Simulation summary

At the optB88-vdW//r2SCAN+rVV10 level, bis(ethylcyclopentadienyl)ruthenium adsorbed on hydroxylated monoclinic HfO₂(1̄11) surface with 2.3 terminal and 2.3 bridging OH groups per nm² (in-plane cell area 1.31 nm²) (remark: not checked against measurements) shows a molecular adsorption energy (negative if bound) of -1.16 eV.
At the transition-state theory on r2SCAN+rVV10 level, the reaction MoO2Br2 → MoO2Br* + Br* at a full inhibitor layer of butanethiol (bound by BuSH → C4H9S* + ½ H2; 5.6 per nm²) on pristine (100) surface of TiN (1.78 nm² periodic slab, gas held at 10 Pa) (remark: not checked against measurements; from a constrained structure, not a true saddle; other bonds change too; the inhibitors move aside, over an unknown barrier; the reference layer relaxed to a lower form; the top is only an upper limit; the top may be a constrained point on the way into the layer; with estimated vibrations) shows a log10 of the net rate per site in s⁻¹, ignoring competing reactions (250 °C) of -9.1 and a log10 of the net rate per site in s⁻¹, ignoring competing reactions (400 °C) of -7.5.